Co₃Cu [R-3m, #166], (11-20) slab, t_film = 4.9 Å; r2SCAN+rVV10; E_vac − EF: 4.56 eV